DFT results

## Re4S4Te3Se [#160]
HISS results
mixing energy relative to ReSTe and ReSSe in the F-43m structure: 11.58 meV per atom